Computed values

| compound | case | functional | remark | result |
|---|---|---|---|---|
| cleavage of hydrogen from surface-bound HN(CH3)2, with N(CH3)2 and H both staying adsorbed, on Al3Ti(110) terminated by aluminum | - | harmonic transition-state theory on optB88-vdW//rev-vdW-DF2 | the same calculation in rev-vdW-DF2 missed its lab check on barriers | log10 of the forward rate coefficient in s⁻¹ at 200 °C 3.1; log10 of the forward rate coefficient in s⁻¹ at 300 °C 4.9; log10 of the forward rate coefficient in s⁻¹ at 400 °C 6.2; log10 of the reverse reaction rate per site in s⁻¹ at unit coverages and 300 °C 2.7; log10 of the probability of reaction per surface impingement from the gas at 300 °C -2.3 |
| Al(CH3)F(ads) → Al(CH3)(ads) + F(ads) on the W(110) surface | - | harmonic transition-state theory on rev-vdW-DF2 | this method missed its lab check on barriers | log10 of the forward rate coefficient in s⁻¹ at 200 °C 8.5; log10 of the forward rate coefficient in s⁻¹ at 300 °C 9.3; log10 of the forward rate coefficient in s⁻¹ at 400 °C 9.9; log10 of the reverse reaction rate per site in s⁻¹ at unit coverages and 300 °C 10.8 |
| SiH3CH3* → CH3* + SiH3* on Si-terminated IrSi(011) (lattice parameters b < a < c) | - | harmonic transition-state theory on rev-vdW-DF2 | this method missed its lab check on barriers; it probably has a faster way to split; further bonds break past the saddle | log10 of the forward rate coefficient in s⁻¹ at 200 °C -3.5; log10 of the forward rate coefficient in s⁻¹ at 300 °C -0.8; log10 of the forward rate coefficient in s⁻¹ at 400 °C 1.1; log10 of the reverse reaction rate per site in s⁻¹ at unit coverages and 300 °C -13.0; log10 of the probability of reaction per surface impingement from the gas at 300 °C -12.9 |
| reaction Cu(hfac)2* → Cu(CF3C(O)CC(CF3)O)(hfac)* + H* on Al-terminated θ-CuAl2(001) precovered with 15.9 Al per nm² | 1.83 nm² cell, hfac: hexafluoroacetylacetonate | harmonic transition-state theory on r2SCAN+rVV10//rev-vdW-DF2 | the same calculation in rev-vdW-DF2 missed its lab check on clean surfaces' barriers; it may split as it lands; only an estimate, as no saddle converged; may be too fast, as any rise to the separated fragments isn't counted | log10 of the forward rate coefficient in s⁻¹ at 200 °C -10.5; log10 of the forward rate coefficient in s⁻¹ at 300 °C -6.3; log10 of the forward rate coefficient in s⁻¹ at 400 °C -3.4 |
| surface step CHCHC* + O* → CCHC* + OH* on the (211) face of rhodium | - | harmonic transition-state theory on RPBE//rev-vdW-DF2 | a much lower path may exist | log₁₀(k_1/s⁻¹), forward step, per site with θ = 1 for each adsorbed reactant, T = 200 °C -4.8; log₁₀(k_1/s⁻¹), forward step, per site with θ = 1 for each adsorbed reactant, T = 300 °C -1.6; log₁₀(k_1/s⁻¹), forward step, per site with θ = 1 for each adsorbed reactant, T = 400 °C 0.6; log10 of the reverse reaction rate per site in s⁻¹ at unit coverages and 300 °C 0.9 |
| RuI3(ads) → RuI2(ads) + I(ads) on the Ru(0001) surface | - | harmonic transition-state theory on r2SCAN+rVV10//rev-vdW-DF2 | the same calculation in rev-vdW-DF2 missed its lab check on barriers | log10 of the forward rate coefficient in s⁻¹ at 200 °C 10.8; log10 of the forward rate coefficient in s⁻¹ at 300 °C 11.1; log10 of the forward rate coefficient in s⁻¹ at 400 °C 11.3; log10 of the reverse reaction rate per site in s⁻¹ at unit coverages and 300 °C 8.7 |
| CH2CHCH(ads) → CH2CCH(ads) + H(ads) on the Cu(111) surface | - | harmonic transition-state theory on RPBE//rev-vdW-DF2 | - | log10 of the forward rate coefficient in s⁻¹ at 200 °C 1.3; log10 of the forward rate coefficient in s⁻¹ at 300 °C 3.4; log10 of the forward rate coefficient in s⁻¹ at 400 °C 4.9; log10 of the reverse reaction rate per site in s⁻¹ at unit coverages and 300 °C 5.2 |
| TiNF* decomposition to TiF* + N* on the mixed N–Ti termination of TiN(100) | - | harmonic transition-state theory on rev-vdW-DF2 | this method missed its lab check on barriers | log10 of the forward rate coefficient in s⁻¹ at 200 °C -19.5; log10 of the forward rate coefficient in s⁻¹ at 300 °C -13.9; log10 of the forward rate coefficient in s⁻¹ at 400 °C -10.0; log10 of the reverse reaction rate per site in s⁻¹ at unit coverages and 300 °C 10.6 |
| surface dissociation step CH(ad) → C(ad) + H(ad) on IrAl(110), Al/Ir termination | - | harmonic transition-state theory on rev-vdW-DF2 | this method missed its lab check on barriers; the surface itself rearranges | log10 of the forward rate coefficient in s⁻¹ at 200 °C -0.3; log10 of the forward rate coefficient in s⁻¹ at 300 °C 2.0; log10 of the forward rate coefficient in s⁻¹ at 400 °C 3.6; log10 of the reverse reaction rate per site in s⁻¹ at unit coverages and 300 °C 4.2 |
| reaction MoH2Cp2* → MoHCp2* + H* on Si-terminated tetragonal MoSi2(112) | - | harmonic transition-state theory on rev-vdW-DF2 | this method missed its lab check on barriers | log10 of the forward rate coefficient in s⁻¹ at 200 °C 9.5; log10 of the forward rate coefficient in s⁻¹ at 300 °C 10.1; log10 of the forward rate coefficient in s⁻¹ at 400 °C 10.6; log10 of the reverse reaction rate per site in s⁻¹ at unit coverages and 300 °C 2.0; log10 of the probability of reaction per surface impingement from the gas at 300 °C 0.0 |
| the reaction SiHI2* → SiI2* + H* on Co/Si-terminated CoSi(100) | - | harmonic transition-state theory on r2SCAN+rVV10//rev-vdW-DF2 | the same calculation in rev-vdW-DF2 missed its lab check on barriers; the slab's lower magnetic state isn't used | log10 of the forward rate coefficient in s⁻¹ at 200 °C 12.7; log10 of the forward rate coefficient in s⁻¹ at 300 °C 12.8; log10 of the forward rate coefficient in s⁻¹ at 400 °C 12.9; log10 of the reverse reaction rate per site in s⁻¹ at unit coverages and 300 °C 12.9 |
| formation of Ta(NH3)* and (CH3)3CNH* from Ta((CH3)3CNH)(NH3)* on the N-terminated (10-11) facet of ε-phase TaN | - | harmonic transition-state theory on rev-vdW-DF2 | this method missed its lab check on barriers | log10 of the forward rate coefficient in s⁻¹ at 200 °C 3.4; log10 of the forward rate coefficient in s⁻¹ at 300 °C 5.1; log10 of the forward rate coefficient in s⁻¹ at 400 °C 6.3; log10 of the reverse reaction rate per site in s⁻¹ at unit coverages and 300 °C 4.9 |
| elementary step CH3CNCH3* → CH3CNCH2* + H* at the Al/Rh-terminated (110) surface of RhAl | - | harmonic transition-state theory on r2SCAN+rVV10//rev-vdW-DF2 | the same calculation in rev-vdW-DF2 missed its lab check on barriers | log10 of the forward rate coefficient in s⁻¹ at 200 °C -0.6; log10 of the forward rate coefficient in s⁻¹ at 300 °C 1.6; log10 of the forward rate coefficient in s⁻¹ at 400 °C 3.2; log10 of the reverse reaction rate per site in s⁻¹ at unit coverages and 300 °C 7.0 |
| TiF4 + SiCl3 → TiF3 + SiCl3F reaction with all species adsorbed on Si-terminated TiSi2(111) in the C54 structure | - | harmonic transition-state theory on rev-vdW-DF2 | this method missed its lab check on barriers; a lower path, on which other bonds change too, may exist; further bonds break past the saddle | log₁₀(k_1/s⁻¹), forward step, per site with θ = 1 for each adsorbed reactant, T = 200 °C -4.9; log₁₀(k_1/s⁻¹), forward step, per site with θ = 1 for each adsorbed reactant, T = 300 °C -2.3; log₁₀(k_1/s⁻¹), forward step, per site with θ = 1 for each adsorbed reactant, T = 400 °C -0.4; log10 of the reverse reaction rate per site in s⁻¹ at unit coverages and 300 °C 0.1 |
| dissociation of adsorbed W(OH)F4 into WOF4* and H* on Si-terminated t-WSi2(112) (tetragonal) | - | harmonic transition-state theory on rev-vdW-DF2 | this method missed its lab check on barriers | log10 of the forward rate coefficient in s⁻¹ at 200 °C -0.1; log10 of the forward rate coefficient in s⁻¹ at 300 °C 2.3; log10 of the forward rate coefficient in s⁻¹ at 400 °C 3.9 |
| cleavage of hydrogen from surface-bound PH2, with PH and H both staying adsorbed, on RuAl(100) terminated by aluminum | - | harmonic transition-state theory on RPBE//rev-vdW-DF2 | the saddle has no imaginary mode on a rigid slab | log10 of the forward rate coefficient in s⁻¹ at 200 °C 7.4; log10 of the forward rate coefficient in s⁻¹ at 300 °C 8.3; log10 of the forward rate coefficient in s⁻¹ at 400 °C 9.0; log10 of the reverse reaction rate per site in s⁻¹ at unit coverages and 300 °C 8.8 |
| reaction Ru(Me-amd)2* → Ru(Me-amd)* + Me-amd* on Ru/Si-terminated CsCl-type RuSi(110) | Me-amd: N,N'-dimethylacetamidinate | harmonic transition-state theory on optB88-vdW//rev-vdW-DF2 | the same calculation in rev-vdW-DF2 missed its lab check on barriers; the barrier may be far too high, as the path may not begin at the reactant's lowest pose | log10 of the forward rate coefficient in s⁻¹ at 200 °C 3.3; log10 of the forward rate coefficient in s⁻¹ at 300 °C 5.2; log10 of the forward rate coefficient in s⁻¹ at 400 °C 6.5; log10 of the reverse reaction rate per site in s⁻¹ at unit coverages and 300 °C 9.1 |
| reaction Al(Me-amd)* → Al* + Me-amd* on Al/Sc-terminated Al3Sc(111) | Me-amd: N,N'-dimethylacetamidinate | harmonic transition-state theory on RPBE//rev-vdW-DF2 | - | log10 of the forward rate coefficient in s⁻¹ at 200 °C 4.2; log10 of the forward rate coefficient in s⁻¹ at 300 °C 5.6; log10 of the forward rate coefficient in s⁻¹ at 400 °C 6.7; log10 of the reverse reaction rate per site in s⁻¹ at unit coverages and 300 °C 11.1 |
| the reaction TiHI3* → TiI3* + H* on Al-terminated γ-TiAl(110) | - | harmonic transition-state theory on rev-vdW-DF2 | this method missed its lab check on barriers | log10 of the forward rate coefficient in s⁻¹ at 200 °C 9.8; log10 of the forward rate coefficient in s⁻¹ at 300 °C 10.3; log10 of the forward rate coefficient in s⁻¹ at 400 °C 10.7; log10 of the reverse reaction rate per site in s⁻¹ at unit coverages and 300 °C 9.0 |
| the reaction Al(N(CH3)2)2(Cp)* → Al(N(CH3)2)2* + (Cp)* on Al/Ni-terminated NiAl(110) | - | harmonic transition-state theory on RPBE//rev-vdW-DF2 | - | log10 of the forward rate coefficient in s⁻¹ at 200 °C 6.2; log10 of the forward rate coefficient in s⁻¹ at 300 °C 7.5; log10 of the forward rate coefficient in s⁻¹ at 400 °C 8.4; log10 of the reverse reaction rate per site in s⁻¹ at unit coverages and 300 °C 6.4; log10 of the probability of reaction per surface impingement from the gas at 300 °C -10.9 |
| C2H5(ads) → CH3CH(ads) + H(ads) on the Co(0001) surface | - | harmonic transition-state theory on r2SCAN+rVV10//rev-vdW-DF2 | the same calculation in rev-vdW-DF2 missed its lab check on barriers | log10 of the forward rate coefficient in s⁻¹ at 200 °C 6.6; log10 of the forward rate coefficient in s⁻¹ at 300 °C 7.8; log10 of the forward rate coefficient in s⁻¹ at 400 °C 8.6; log10 of the reverse reaction rate per site in s⁻¹ at unit coverages and 300 °C 7.9 |
| surface step Mo(OH)Cl3* + H* → MoCl3* + H2O* on the (110) face of molybdenum | - | harmonic transition-state theory on RPBE//rev-vdW-DF2 | only an estimate, as no saddle converged; further bonds break past the saddle | log₁₀(k_1/s⁻¹), forward step, per site with θ = 1 for each adsorbed reactant, T = 200 °C -5.5; log₁₀(k_1/s⁻¹), forward step, per site with θ = 1 for each adsorbed reactant, T = 300 °C -2.0; log₁₀(k_1/s⁻¹), forward step, per site with θ = 1 for each adsorbed reactant, T = 400 °C 0.5; log10 of the reverse reaction rate per site in s⁻¹ at unit coverages and 300 °C 10.2 |
| Co(CO)2(NO)* → Co(CO)2* + NO* on Co/Si-terminated CoSi2(110) | - | harmonic transition-state theory on r2SCAN+rVV10//rev-vdW-DF2 | the same calculation in rev-vdW-DF2 missed its lab check on barriers | log10 of the forward rate coefficient in s⁻¹ at 200 °C 6.5; log10 of the forward rate coefficient in s⁻¹ at 300 °C 7.6; log10 of the forward rate coefficient in s⁻¹ at 400 °C 8.4; log10 of the reverse reaction rate per site in s⁻¹ at unit coverages and 300 °C 6.1 |
| surface reaction IrO(CH2CHCHCH2)_ads → IrO_ads + CH2CHCHCH2_ads over Ir(211) | - | harmonic transition-state theory on optB88-vdW//rev-vdW-DF2 | the same calculation in rev-vdW-DF2 missed its lab check on barriers; the barrier may be far too high, as the path may not begin at the reactant's lowest pose | log10 of the forward rate coefficient in s⁻¹ at 200 °C 7.8; log10 of the forward rate coefficient in s⁻¹ at 300 °C 8.8; log10 of the forward rate coefficient in s⁻¹ at 400 °C 9.4; log10 of the reverse reaction rate per site in s⁻¹ at unit coverages and 300 °C 1.2 |